amorphous SnO2, reaction Sn-O + H2O → Sn-OH + H-O of one molecule with one Sn-O bond, at one 2.05 Å bond picked for a low transition state, with the attacked Sn bonded to 5 O, and the leaving O to 3 Sn at angles of 106° and 126° to the bond, before the molecule comes; r2SCAN+rVV10 (remark: a learned potential made the glass); q_Bader(attacked Sn): 2.50 e; AIM charge on the departing oxygen atom: -1.26 e